wurtzite ZnO [P63mc], Ag on Zn's site next to a vacancy of Zn, charge -2, spin 1/2, about Cs symmetry, nucleus: Zn with 4 O at 1.89 to 2.00 Å, 2.96 Å from the atom with the most spin, mean of 2 alike by HSE06 (remark: the isotropic part lacks core polarization) → ⁶⁷Zn HFC tensor eigenvalue of least magnitude -2.70 MHz, ⁶⁷Zn principal hyperfine coupling constant (intermediate in magnitude) -3.55 MHz, ⁶⁷Zn principal hyperfine coupling constant (largest in magnitude) -4.29 MHz
w-aluminum nitride, Be_Al–Zn_Al center, charge -1, spin 1/2, about Cs symmetry, nucleus: Zn with 4 N at 1.96 to 2.24 Å, part of the defect, 2.24 Å from the atom with the most spin by HSE06 (remark: the isotropic part lacks core polarization) → ⁶⁷Zn HFC tensor eigenvalue of least magnitude -28.8 MHz, ⁶⁷Zn principal hyperfine coupling constant (intermediate in magnitude) -53.8 MHz, ⁶⁷Zn principal hyperfine coupling constant (largest in magnitude) -54.1 MHz